Calculated properties

TiZrGe (Pmm2) by WC (remark: doubtful: it includes the strain energy of another functional's geometry) -> heat of formation -0.65 eV/atom
rhombohedral ordered AgSn<sub>0.5</sub>Ge<sub>0.5</sub>Br<sub>3</sub> (R3), -4.5% uniaxial deformation along [0001], cell otherwise fixed by HSE06 -> nearest-neighbor distance averaged over all atoms 2.675 angstrom, shortest Br nearest-neighbour distance 2.566 angstrom, distance from bromine to the furthest atom in its first coordination sphere 3.344 angstrom
monoclinic BaPdS<sub>2</sub>O<sub>6</sub> (C2/c) by PBEsol -> low-frequency dielectric constant 8.0
monoclinic BaPAs (P2<sub>1</sub>/m) by HSEsol (remark: doubtful: it relaxed to a cell whose proportions differ from the given one's by over 8%) -> cell volume per atom 26.5 Å³/atom
orthorhombic SrNi<sub>2</sub>Zn<sub>2</sub> (Fmmm) by HSEsol -> calculated energy gap 0.00 eV
K2S2O5 (P21/m), -1.5% biaxial strain in the (001) plane by PBEsol (remark: without LO-TO splitting) -> maximum zone-center phonon frequency (no LO-TO splitting) 1157 cm-1
tetragonal ordered YTiGe<sub>0.5</sub>Si<sub>0.5</sub> (P4mm) by HSE06 -> calculated energy gap 0.00 eV
hexagonal K<sub>2</sub>NaBi (P6<sub>3</sub>/mmc), biaxially strained by -2% in the (0001) plane by r²SCAN-L -> E<sub>strain</sub> 4.088 meV/atom, average in-plane stress (σ<sub>xx</sub> + σ<sub>yy</sub>)/2 (tensile > 0) -0.737 GPa